Relaxed structures from a DFT study of these cases, among others:
- the reaction HCl(g) → HCl(surface, split or whole) on GaN(0001), with OH on three in four of the top Ga atoms and H2O on the rest, after adsorbing 1.0 HCl per nm²
- the removal of one surface atom as NH3(g) on GaN(0001), with OH on three in four of the top Ga atoms and H2O on the rest, after adsorbing 1.0 HCl per nm²
- the reaction HCl(g) → HCl(surface, split or whole) on GaN(0001), with OH on three in four of the top Ga atoms and H2O on the rest, after adsorbing 1.9 HCl per nm²
- the removal of one surface atom as NH3(g) on GaN(0001), with OH on three in four of the top Ga atoms and H2O on the rest, after adsorbing 1.9 HCl per nm²
- the reaction HCl(g) → HCl(surface, split or whole) on GaN(0001), with OH on three in four of the top Ga atoms and H2O on the rest, after adsorbing 3.8 HCl per nm²
- the removal of one surface atom as GaCl3(g) on GaN(0001), with OH on three in four of the top Ga atoms and H2O on the rest, after adsorbing 3.8 HCl per nm²
- the removal of one surface atom as NH3(g) on GaN(0001), with OH on three in four of the top Ga atoms and H2O on the rest, after adsorbing 3.8 HCl per nm²
- the reaction HCl(g) → HCl(surface, split or whole) on GaN(0001), with OH on three in four of the top Ga atoms and H2O on the rest, after adsorbing 5.7 HCl per nm²

They can include metastable forms and reference structures, such as a clean host or a free molecule. Learned potentials proposed many of the starting structures, and made any amorphous part.

The starting surface (Ga48H24N48O12), relaxed in r2SCAN+rVV10 with the first 57 atoms held:
132
Lattice="11.0056 0 0 -5.5028 9.5311 0 0 0 31" pbc="T T F"
H 1.828 0.011 2
H -0.904 1.588 2.001
H 1.827 3.166 2.001
H 7.331 3.188 2
H 4.599 4.765 2.001
H 7.33 6.343 2
H 1.828 6.365 2.001
H -0.904 7.942 2.001
H 1.828 9.52 2.001
N 7.339 0.003 3.021
N 4.586 1.588 2.954
N 10.085 1.588 3.021
N 1.836 3.18 3.021
N 7.339 3.174 3.02
N -0.917 4.766 2.954
N 4.582 4.765 3.021
N -3.667 6.357 3.02
N 1.836 6.351 3.021
N -0.921 7.942 3.021
N 4.586 7.943 2.954
N -3.667 9.528 3.02
Ga 3.708 0.068 3.604
Ga 0.917 1.588 3.64
Ga 6.341 1.589 3.604
Ga 3.708 3.109 3.604
Ga -1.795 3.245 3.604
Ga 0.839 4.766 3.604
Ga 6.42 4.765 3.64
Ga -1.795 6.286 3.604
Ga 3.708 6.422 3.604
Ga 0.917 7.943 3.641
Ga 6.342 7.943 3.604
Ga 3.708 9.463 3.603
N 3.668 0 5.56
N 9.171 0 5.56
N 0.917 1.589 5.56
N 6.42 1.589 5.56
N -1.834 3.177 5.56
N 3.668 3.177 5.56
N 0.917 4.766 5.56
N 6.42 4.766 5.56
N -1.834 6.354 5.56
N 3.668 6.354 5.56
N -4.586 7.943 5.56
N 0.917 7.943 5.56
Ga 1.834 0 6.198
Ga 7.337 0 6.198
Ga -0.917 1.589 6.198
Ga 4.586 1.589 6.198
Ga 1.834 3.177 6.198
Ga 7.337 3.177 6.198
Ga -0.917 4.766 6.198
Ga 4.586 4.766 6.198
Ga -3.669 6.354 6.198
Ga 1.834 6.354 6.198
Ga -0.917 7.943 6.198
Ga 4.586 7.943 6.198
N -0.913 1.602 8.133
N 1.836 3.172 8.143
N 7.336 3.163 8.144
N -0.916 4.774 8.141
N 4.587 4.769 8.142
N 7.339 6.341 8.134
N 1.828 6.356 8.142
N -0.913 7.942 8.145
N 4.585 7.955 8.135
N -3.667 9.526 8.131
N 1.824 9.527 8.149
N 4.589 1.591 8.153
Ga 9.168 0.021 8.771
Ga 0.918 1.576 8.78
Ga 6.418 1.581 8.823
Ga -1.832 3.191 8.792
Ga 3.671 3.178 8.785
Ga 0.913 4.763 8.788
Ga 6.428 4.753 8.783
Ga -1.836 6.358 8.803
Ga 3.664 6.368 8.764
Ga -4.579 7.932 8.768
Ga 0.914 7.938 8.816
Ga -1.836 9.528 8.791
N 9.179 0.04 10.706
N 0.928 1.568 10.713
N -1.832 3.204 10.726
N 6.421 4.735 10.716
N 0.921 4.752 10.736
N -1.85 6.36 10.746
N 3.676 6.387 10.709
N 6.424 7.918 10.701
N -1.845 9.529 10.725
N 6.412 1.567 10.794
N 3.672 3.198 10.752
N 0.917 7.921 10.768
Ga 1.826 3.161 11.305
Ga 4.599 4.793 11.283
Ga 4.597 7.981 11.265
Ga -0.903 1.625 11.365
Ga 4.562 1.578 11.391
Ga 7.354 3.163 11.401
Ga -0.919 4.78 11.403
Ga 1.848 6.335 11.389
Ga 7.323 6.337 11.381
Ga -0.934 7.947 11.399
Ga -3.672 9.507 11.372
Ga 1.857 9.505 11.403
O 4.234 1.657 13.211
O -0.652 1.824 13.173
O 1.914 2.852 13.225
O 7.6 3.265 13.219
O -0.738 5.102 13.201
O 4.607 5.071 13.2
O 2.192 6.104 13.186
O 6.977 6.245 13.199
O -1.007 8.172 13.217
O 4.657 8.233 13.187
O -3.966 9.382 13.194
O 2.244 9.367 13.201
H 2.759 2.303 13.397
H 3.737 5.534 13.423
H 5.424 5.637 13.395
H 3.826 8.746 13.42
H 5.508 8.751 13.387
H 1.104 2.343 13.485
H 4.286 0.763 13.585
H 9.513 2.065 13.589
H 7.453 5.476 13.551
H 1.441 5.665 13.611
H -0.972 7.306 13.648
H -3.338 8.748 13.572
H 6.894 2.833 13.714
H -1.082 4.377 13.733
H 1.567 8.872 13.678

The surface at one coverage (ClGa48H25N48O12), relaxed in r2SCAN+rVV10 with the first 57 atoms held:
134
Lattice="11.0056 0 0 -5.5028 9.5311 0 0 0 31" pbc="T T F"
H 1.828 0.011 2
H -0.904 1.588 2.001
H 1.827 3.166 2.001
H 7.331 3.188 2
H 4.599 4.765 2.001
H 7.33 6.343 2
H 1.828 6.365 2.001
H -0.904 7.942 2.001
H 1.828 9.52 2.001
N 7.339 0.003 3.021
N 4.586 1.588 2.954
N 10.085 1.588 3.021
N 1.836 3.18 3.021
N 7.339 3.174 3.02
N -0.917 4.766 2.954
N 4.582 4.765 3.021
N -3.667 6.357 3.02
N 1.836 6.351 3.021
N -0.921 7.942 3.021
N 4.586 7.943 2.954
N -3.667 9.528 3.02
Ga 3.708 0.068 3.604
Ga 0.917 1.588 3.64
Ga 6.341 1.589 3.604
Ga 3.708 3.109 3.604
Ga -1.795 3.245 3.604
Ga 0.839 4.766 3.604
Ga 6.42 4.765 3.64
Ga -1.795 6.286 3.604
Ga 3.708 6.422 3.604
Ga 0.917 7.943 3.641
Ga 6.342 7.943 3.604
Ga 3.708 9.463 3.603
N 3.668 0 5.56
N 9.171 0 5.56
N 0.917 1.589 5.56
N 6.42 1.589 5.56
N -1.834 3.177 5.56
N 3.668 3.177 5.56
N 0.917 4.766 5.56
N 6.42 4.766 5.56
N -1.834 6.354 5.56
N 3.668 6.354 5.56
N -4.586 7.943 5.56
N 0.917 7.943 5.56
Ga 1.834 0 6.198
Ga 7.337 0 6.198
Ga -0.917 1.589 6.198
Ga 4.586 1.589 6.198
Ga 1.834 3.177 6.198
Ga 7.337 3.177 6.198
Ga -0.917 4.766 6.198
Ga 4.586 4.766 6.198
Ga -3.669 6.354 6.198
Ga 1.834 6.354 6.198
Ga -0.917 7.943 6.198
Ga 4.586 7.943 6.198
N -0.915 1.603 8.13
N 4.584 1.59 8.144
N 1.838 3.172 8.138
N 7.331 3.173 8.148
N -0.915 4.774 8.137
N 7.336 6.335 8.146
N 1.833 6.355 8.139
N -0.911 7.943 8.137
N 4.584 7.952 8.14
N -3.671 9.52 8.13
N 1.829 9.53 8.142
N 4.591 4.771 8.152
Ga 9.17 0.021 8.774
Ga 0.918 1.577 8.77
Ga 6.413 1.583 8.807
Ga -1.834 3.192 8.789
Ga 3.672 3.178 8.788
Ga 0.916 4.763 8.782
Ga 6.423 4.751 8.82
Ga -1.831 6.359 8.793
Ga 3.665 6.367 8.782
Ga 0.918 7.94 8.801
Ga 6.423 7.929 8.776
Ga -1.837 9.528 8.784
N 9.18 0.044 10.711
N 0.928 1.566 10.694
N -1.833 3.209 10.721
N 3.673 3.191 10.746
N 0.927 4.75 10.722
N -1.834 6.367 10.734
N 3.669 6.392 10.731
N 0.921 7.93 10.743
N 6.42 7.912 10.719
N -1.849 9.525 10.714
N 6.4 1.569 10.759
N 6.417 4.735 10.792
Ga 1.829 3.16 11.298
Ga 4.591 7.982 11.295
Ga -0.898 1.634 11.355
Ga 4.559 1.576 11.38
Ga 7.357 3.139 11.418
Ga -0.905 4.783 11.392
Ga 4.572 4.796 11.35
Ga -3.658 6.34 11.376
Ga 1.829 6.344 11.385
Ga -0.92 7.953 11.387
Ga -3.67 9.515 11.362
Ga 1.845 9.514 11.372
O 4.224 1.564 13.206
O -0.603 1.84 13.168
O 1.757 2.88 13.215
O 7.571 2.899 13.236
O -0.61 4.99 13.185
O 4.31 5.025 13.191
O 2.009 6.187 13.207
O -0.887 8.296 13.192
O 4.659 8.325 13.202
O -3.97 9.459 13.185
O 2.162 9.524 13.195
H 7.524 1.941 13.42
H 0.842 2.434 13.381
H 3.409 5.434 13.408
H 5.518 8.836 13.39
H 4.294 0.637 13.504
H 2.48 2.248 13.452
H -1.305 2.388 13.548
H 3.861 8.858 13.452
H 1.224 5.727 13.552
Cl 7.384 6.251 13.58
H -3.358 8.838 13.604
H -1.434 5.021 13.686
H -0.85 7.484 13.711
H 1.488 9.011 13.661
H 4.764 4.395 13.94
H 4.975 2.651 14.347
H 6.306 3.411 14.339
O 5.396 3.461 14.72

The surface at one coverage (ClGa48H25N48O12), relaxed in r2SCAN+rVV10 with the first 57 atoms held:
134
Lattice="11.0056 0 0 -5.5028 9.5311 0 0 0 31" pbc="T T F"
H 1.828 0.011 2
H -0.904 1.588 2.001
H 1.827 3.166 2.001
H 7.331 3.188 2
H 4.599 4.765 2.001
H 7.33 6.343 2
H 1.828 6.365 2.001
H -0.904 7.942 2.001
H 1.828 9.52 2.001
N 7.339 0.003 3.021
N 4.586 1.588 2.954
N 10.085 1.588 3.021
N 1.836 3.18 3.021
N 7.339 3.174 3.02
N -0.917 4.766 2.954
N 4.582 4.765 3.021
N -3.667 6.357 3.02
N 1.836 6.351 3.021
N -0.921 7.942 3.021
N 4.586 7.943 2.954
N -3.667 9.528 3.02
Ga 3.708 0.068 3.604
Ga 0.917 1.588 3.64
Ga 6.341 1.589 3.604
Ga 3.708 3.109 3.604
Ga -1.795 3.245 3.604
Ga 0.839 4.766 3.604
Ga 6.42 4.765 3.64
Ga -1.795 6.286 3.604
Ga 3.708 6.422 3.604
Ga 0.917 7.943 3.641
Ga 6.342 7.943 3.604
Ga 3.708 9.463 3.603
N 3.668 0 5.56
N 9.171 0 5.56
N 0.917 1.589 5.56
N 6.42 1.589 5.56
N -1.834 3.177 5.56
N 3.668 3.177 5.56
N 0.917 4.766 5.56
N 6.42 4.766 5.56
N -1.834 6.354 5.56
N 3.668 6.354 5.56
N -4.586 7.943 5.56
N 0.917 7.943 5.56
Ga 1.834 0 6.198
Ga 7.337 0 6.198
Ga -0.917 1.589 6.198
Ga 4.586 1.589 6.198
Ga 1.834 3.177 6.198
Ga 7.337 3.177 6.198
Ga -0.917 4.766 6.198
Ga 4.586 4.766 6.198
Ga -3.669 6.354 6.198
Ga 1.834 6.354 6.198
Ga -0.917 7.943 6.198
Ga 4.586 7.943 6.198
N 4.58 1.585 8.137
N 10.09 1.582 8.138
N 1.832 3.177 8.127
N 7.334 3.174 8.125
N -0.921 4.77 8.136
N 4.585 4.775 8.138
N -3.663 6.354 8.139
N -3.664 9.529 8.141
N 1.832 9.521 8.149
N 1.833 6.363 8.151
N -0.911 7.944 8.159
N 4.586 7.943 8.153
Ga 3.668 0.003 8.804
Ga 0.924 1.59 8.775
Ga 6.414 1.588 8.777
Ga 3.667 3.179 8.767
Ga 9.169 3.178 8.765
Ga 0.913 4.764 8.778
Ga 6.426 4.762 8.77
Ga -1.833 6.352 8.802
Ga 3.665 6.36 8.803
Ga -4.58 7.94 8.795
Ga 0.917 7.942 8.828
Ga 3.665 9.529 8.8
N 0.925 1.594 10.706
N 6.405 1.593 10.701
N 3.666 3.189 10.698
N 9.165 3.171 10.696
N 0.905 4.756 10.702
N 6.426 4.754 10.694
N -4.567 7.937 10.736
N 3.667 0.01 10.767
N 9.167 0.002 10.764
N -1.829 6.346 10.759
N 3.664 6.359 10.774
N 0.919 7.941 10.803
Ga -0.911 1.602 11.29
Ga 4.597 4.758 11.291
Ga 1.826 0.01 11.378
Ga 7.317 0.032 11.396
Ga 4.588 1.617 11.367
Ga 1.837 3.188 11.36
Ga 7.335 3.166 11.356
Ga -0.917 4.74 11.364
Ga 1.812 6.319 11.398
Ga 7.333 6.33 11.379
Ga -0.931 7.943 11.396
Ga 4.609 7.942 11.392
O 1.471 0.135 13.196
O 7.158 0.25 13.223
O -0.678 1.815 13.206
O 4.485 1.967 13.184
O 7.386 2.938 13.173
O 1.917 3.365 13.185
O -0.961 4.362 13.179
O 4.847 4.623 13.213
O 7.094 5.963 13.164
O 1.675 6.088 13.226
O 4.701 7.964 13.228
H 7.374 1.189 13.433
H 0.201 1.428 13.447
H -0.674 2.828 13.37
H 4.91 3.646 13.418
H 1.896 5.149 13.429
H 5.72 5.085 13.423
H 2.659 2.843 13.526
H 5.515 8.423 13.499
H 7.992 3.579 13.569
Cl -1.176 7.945 13.603
H 2.265 0.02 13.732
H 5.065 1.374 13.68
H -0.372 4.949 13.672
H -3.407 6.513 13.771
H 2.182 7.118 14.148
H 2.162 8.763 14.136
H 3.555 7.962 14.159
O 2.618 7.947 14.603

The surface at one coverage (ClGa48H25N48O12), relaxed in r2SCAN+rVV10 with the first 57 atoms held:
134
Lattice="11.0056 0 0 -5.5028 9.5311 0 0 0 31" pbc="T T F"
H 1.828 0.011 2
H -0.904 1.588 2.001
H 1.827 3.166 2.001
H 7.331 3.188 2
H 4.599 4.765 2.001
H 7.33 6.343 2
H 1.828 6.365 2.001
H -0.904 7.942 2.001
H 1.828 9.52 2.001
N 7.339 0.003 3.021
N 4.586 1.588 2.954
N 10.085 1.588 3.021
N 1.836 3.18 3.021
N 7.339 3.174 3.02
N -0.917 4.766 2.954
N 4.582 4.765 3.021
N -3.667 6.357 3.02
N 1.836 6.351 3.021
N -0.921 7.942 3.021
N 4.586 7.943 2.954
N -3.667 9.528 3.02
Ga 3.708 0.068 3.604
Ga 0.917 1.588 3.64
Ga 6.341 1.589 3.604
Ga 3.708 3.109 3.604
Ga -1.795 3.245 3.604
Ga 0.839 4.766 3.604
Ga 6.42 4.765 3.64
Ga -1.795 6.286 3.604
Ga 3.708 6.422 3.604
Ga 0.917 7.943 3.641
Ga 6.342 7.943 3.604
Ga 3.708 9.463 3.603
N 3.668 0 5.56
N 9.171 0 5.56
N 0.917 1.589 5.56
N 6.42 1.589 5.56
N -1.834 3.177 5.56
N 3.668 3.177 5.56
N 0.917 4.766 5.56
N 6.42 4.766 5.56
N -1.834 6.354 5.56
N 3.668 6.354 5.56
N -4.586 7.943 5.56
N 0.917 7.943 5.56
Ga 1.834 0 6.198
Ga 7.337 0 6.198
Ga -0.917 1.589 6.198
Ga 4.586 1.589 6.198
Ga 1.834 3.177 6.198
Ga 7.337 3.177 6.198
Ga -0.917 4.766 6.198
Ga 4.586 4.766 6.198
Ga -3.669 6.354 6.198
Ga 1.834 6.354 6.198
Ga -0.917 7.943 6.198
Ga 4.586 7.943 6.198
N 1.819 0.001 8.14
N -0.913 1.596 8.147
N 4.576 1.597 8.14
N 7.335 3.171 8.132
N -0.922 4.756 8.13
N 4.595 4.763 8.139
N 1.833 6.348 8.14
N -3.668 6.365 8.149
N -0.905 7.949 8.135
N 1.833 9.517 8.142
N 1.839 3.175 8.151
N 4.591 7.948 8.151
Ga -1.842 9.525 8.742
Ga 9.172 0.01 8.788
Ga 0.919 1.593 8.809
Ga 6.415 1.578 8.767
Ga 3.67 3.188 8.81
Ga 9.165 3.183 8.797
Ga 0.901 4.76 8.795
Ga 6.436 4.77 8.762
Ga -1.823 6.358 8.79
Ga 3.673 6.351 8.772
Ga -4.581 7.941 8.81
Ga 0.916 7.928 8.789
O -1.733 6.352 10.595
N 9.161 0.034 10.733
N 3.596 0.069 10.664
N 6.402 1.563 10.698
N 6.413 4.682 10.69
N 0.881 4.755 10.733
N 3.682 6.348 10.707
N 0.907 1.612 10.761
N 3.678 3.198 10.777
N 9.145 3.192 10.753
N 1.022 7.901 10.753
N 6.35 8.048 10.778
H -1.539 8.722 11.034
H 6.963 5.458 11.071
H 0.06 7.793 11.084
H -4.125 7.299 11.241
Ga 4.586 1.587 11.336
Ga 7.333 0.018 11.411
Ga -0.927 1.624 11.382
Ga 7.327 3.124 11.361
Ga 1.817 3.192 11.404
Ga 4.613 4.791 11.412
Ga -0.988 4.861 11.357
Ga 1.864 6.271 11.36
Ga 4.512 7.964 11.358
Ga 1.812 0.059 11.456
O -1.311 5.145 13.123
O -3.643 6.605 13.087
O 2.212 0.1 13.23
O 7.391 0.078 13.212
O 4.682 1.333 13.184
O 6.868 3.037 13.202
O 1.887 3.409 13.222
O 4.941 5.093 13.192
O 2.063 5.972 13.219
H -2.82 6.08 13.224
O 4.131 7.915 13.213
H 6.614 6.033 13.336
H 6.22 3.747 13.423
H 1.786 5.02 13.4
H 3.879 0.858 13.508
H 3.469 8.611 13.457
Cl -0.88 1.743 13.586
H -3.434 8.754 13.613
H 1.372 2.755 13.708
H -1.184 4.361 13.669
Ga 3.766 6.208 14.026
Ga 6.408 1.323 14.063
O 3.589 6.319 15.785
N 6.171 1.328 15.864
H 5.839 2.196 16.261
H 4.414 6.208 16.262
H 6.973 1.02 16.398

The surface at one coverage (Cl2Ga48H26N48O12), relaxed in r2SCAN+rVV10 with the first 57 atoms held:
136
Lattice="11.0056 0 0 -5.5028 9.5311 0 0 0 31" pbc="T T F"
H 1.828 0.011 2
H -0.904 1.588 2.001
H 1.827 3.166 2.001
H 7.331 3.188 2
H 4.599 4.765 2.001
H 7.33 6.343 2
H 1.828 6.365 2.001
H -0.904 7.942 2.001
H 1.828 9.52 2.001
N 7.339 0.003 3.021
N 4.586 1.588 2.954
N 10.085 1.588 3.021
N 1.836 3.18 3.021
N 7.339 3.174 3.02
N -0.917 4.766 2.954
N 4.582 4.765 3.021
N -3.667 6.357 3.02
N 1.836 6.351 3.021
N -0.921 7.942 3.021
N 4.586 7.943 2.954
N -3.667 9.528 3.02
Ga 3.708 0.068 3.604
Ga 0.917 1.588 3.64
Ga 6.341 1.589 3.604
Ga 3.708 3.109 3.604
Ga -1.795 3.245 3.604
Ga 0.839 4.766 3.604
Ga 6.42 4.765 3.64
Ga -1.795 6.286 3.604
Ga 3.708 6.422 3.604
Ga 0.917 7.943 3.641
Ga 6.342 7.943 3.604
Ga 3.708 9.463 3.603
N 3.668 0 5.56
N 9.171 0 5.56
N 0.917 1.589 5.56
N 6.42 1.589 5.56
N -1.834 3.177 5.56
N 3.668 3.177 5.56
N 0.917 4.766 5.56
N 6.42 4.766 5.56
N -1.834 6.354 5.56
N 3.668 6.354 5.56
N -4.586 7.943 5.56
N 0.917 7.943 5.56
Ga 1.834 0 6.198
Ga 7.337 0 6.198
Ga -0.917 1.589 6.198
Ga 4.586 1.589 6.198
Ga 1.834 3.177 6.198
Ga 7.337 3.177 6.198
Ga -0.917 4.766 6.198
Ga 4.586 4.766 6.198
Ga -3.669 6.354 6.198
Ga 1.834 6.354 6.198
Ga -0.917 7.943 6.198
Ga 4.586 7.943 6.198
N 4.593 1.583 8.135
N 10.086 1.586 8.149
N 1.825 3.172 8.13
N 7.346 3.19 8.147
N -0.918 4.764 8.141
N 4.59 4.768 8.138
N 1.837 6.357 8.136
N -0.914 7.934 8.136
N 4.579 7.956 8.148
N -3.664 9.527 8.133
N 1.834 9.528 8.141
N 7.326 6.353 8.159
Ga 3.664 3.171 8.749
Ga 9.159 0.009 8.824
Ga 0.918 1.577 8.786
Ga 6.433 1.593 8.777
Ga -1.823 3.179 8.812
Ga 0.918 4.77 8.778
Ga 6.416 4.766 8.796
Ga -1.839 6.35 8.775
Ga 3.671 6.361 8.788
Ga 0.917 7.941 8.798
Ga 6.413 7.95 8.781
Ga -1.828 9.522 8.783
N 0.925 1.58 10.716
N 6.433 1.598 10.711
N 3.647 3.148 10.678
N 6.329 4.644 10.748
N 0.935 4.762 10.715
N -1.723 6.34 10.703
N 3.675 6.355 10.725
N 0.924 7.931 10.732
N -4.662 8.076 10.711
N -1.812 9.525 10.72
N 9.13 0.028 10.788
N -1.814 3.176 10.767
H 6.731 5.439 11.248
H -2.626 6.347 11.172
H 6.779 7.282 11.176
Ga 4.6 1.591 11.285
Ga 1.829 3.17 11.295
Ga 1.866 0.046 11.416
Ga -0.895 1.578 11.429
Ga 7.366 3.13 11.405
Ga -0.871 4.738 11.424
Ga 4.494 4.732 11.367
Ga 1.837 6.35 11.372
Ga -0.888 7.961 11.411
Ga 4.526 7.963 11.416
Ga 1.786 9.53 11.42
O 6.957 6.414 12.992
O 6.853 0.154 13.191
O -0.508 1.771 13.21
O 4.63 1.789 13.157
O 1.905 3.06 13.175
O 4.114 4.579 13.194
O -0.702 5.057 13.213
O 2.06 6.352 13.202
O -1.091 7.911 13.223
O 4.674 7.944 13.232
O -3.441 9.341 13.224
H 6.217 6.954 13.349
H -2.685 8.715 13.343
H 3.436 5.277 13.397
H 5.413 1.293 13.504
H 1.111 2.554 13.482
H 6.991 5.598 13.515
H -1.133 6.978 13.497
Cl 7.43 3.33 13.591
H 1.277 5.959 13.62
H 1.098 8.832 13.568
H 10.279 0.993 13.737
H -1.074 4.345 13.747
H 3.867 7.616 13.652
Ga 3.534 2.944 14.19
H 2.303 0.699 14.309
O 2.532 1.423 15.038
H 2.937 1.022 15.812
Cl 4.174 3.696 16.106

The surface at one coverage (Cl2Ga48H26N48O12), relaxed in r2SCAN+rVV10 with the first 57 atoms held:
136
Lattice="11.0056 0 0 -5.5028 9.5311 0 0 0 31" pbc="T T F"
H 1.828 0.011 2
H -0.904 1.588 2.001
H 1.827 3.166 2.001
H 7.331 3.188 2
H 4.599 4.765 2.001
H 7.33 6.343 2
H 1.828 6.365 2.001
H -0.904 7.942 2.001
H 1.828 9.52 2.001
N 7.339 0.003 3.021
N 4.586 1.588 2.954
N 10.085 1.588 3.021
N 1.836 3.18 3.021
N 7.339 3.174 3.02
N -0.917 4.766 2.954
N 4.582 4.765 3.021
N -3.667 6.357 3.02
N 1.836 6.351 3.021
N -0.921 7.942 3.021
N 4.586 7.943 2.954
N -3.667 9.528 3.02
Ga 3.708 0.068 3.604
Ga 0.917 1.588 3.64
Ga 6.341 1.589 3.604
Ga 3.708 3.109 3.604
Ga -1.795 3.245 3.604
Ga 0.839 4.766 3.604
Ga 6.42 4.765 3.64
Ga -1.795 6.286 3.604
Ga 3.708 6.422 3.604
Ga 0.917 7.943 3.641
Ga 6.342 7.943 3.604
Ga 3.708 9.463 3.603
N 3.668 0 5.56
N 9.171 0 5.56
N 0.917 1.589 5.56
N 6.42 1.589 5.56
N -1.834 3.177 5.56
N 3.668 3.177 5.56
N 0.917 4.766 5.56
N 6.42 4.766 5.56
N -1.834 6.354 5.56
N 3.668 6.354 5.56
N -4.586 7.943 5.56
N 0.917 7.943 5.56
Ga 1.834 0 6.198
Ga 7.337 0 6.198
Ga -0.917 1.589 6.198
Ga 4.586 1.589 6.198
Ga 1.834 3.177 6.198
Ga 7.337 3.177 6.198
Ga -0.917 4.766 6.198
Ga 4.586 4.766 6.198
Ga -3.669 6.354 6.198
Ga 1.834 6.354 6.198
Ga -0.917 7.943 6.198
Ga 4.586 7.943 6.198
N 1.837 0.018 8.136
N 4.579 1.585 8.144
N 1.823 3.18 8.147
N 7.339 3.178 8.141
N -0.911 4.761 8.139
N 4.599 4.761 8.137
N 1.836 6.349 8.131
N 7.337 6.345 8.142
N 4.584 7.952 8.139
N 1.836 9.523 8.135
N -0.915 1.586 8.151
N -0.926 7.947 8.15
Ga -4.573 7.944 8.732
Ga 9.165 0.006 8.804
Ga 0.914 1.595 8.816
Ga 6.42 1.582 8.769
Ga -1.828 3.183 8.803
Ga 3.66 3.181 8.778
Ga 0.91 4.773 8.815
Ga 6.429 4.763 8.794
Ga -1.832 6.345 8.813
Ga 3.674 6.35 8.762
Ga 0.911 7.933 8.755
Ga -1.84 9.529 8.791
O -1.82 6.299 10.631
N -4.605 8.033 10.647
N 6.413 1.566 10.696
N -1.827 3.188 10.745
N 3.651 3.187 10.708
N 3.69 6.351 10.694
N 0.999 7.915 10.683
N 9.158 -0.001 10.77
N 3.603 0.092 10.768
N 0.902 1.609 10.771
N 6.385 4.663 10.76
N 0.91 4.794 10.772
H -4.032 7.276 11.024
H 0.043 7.802 11.024
H 6.955 5.437 11.107
H -1.521 8.746 11.127
Ga 4.602 1.647 11.338
Ga 4.591 7.934 11.308
Ga 7.311 0.003 11.417
Ga -0.93 1.609 11.41
Ga 7.369 3.101 11.377
Ga 1.815 3.195 11.407
Ga 4.549 4.763 11.4
Ga -0.969 4.857 11.401
Ga 1.877 6.34 11.366
Ga 1.776 0.036 11.458
O 4.849 7.666 13.14
O 4.72 1.903 13.208
O 7.209 2.812 13.202
O 1.899 3.251 13.236
O 4.263 4.733 13.208
O -1.159 4.999 13.189
O 2.173 6.769 13.199
O -3.839 8.989 13.173
O 1.465 9.363 13.185
H 4.588 2.857 13.41
H 2.672 3.815 13.436
H 1.861 7.704 13.387
H 5.694 8.115 13.427
Cl 10.098 1.56 13.598
H 7.952 3.154 13.72
H -0.531 4.434 13.655
H 1.822 0.126 13.874
Ga 3.852 6.311 14.017
Ga 6.272 1.195 14.172
H 2.052 2.09 14.404
H -0.842 8.653 14.577
O 2.209 1.355 15.059
N -0.633 9.484 15.124
H 3.989 0.46 15.258
H 1.464 1.396 15.665
O 3.818 6.541 15.772
H -0.291 9.184 16.031
Cl 6.983 1.997 16.067
H 4.264 5.84 16.255
